Computed values

1. Ni3RhPt4 (I4/mmm): r²SCAN magnetisation 0.53 T, spin polarisation at Fermi level -28 %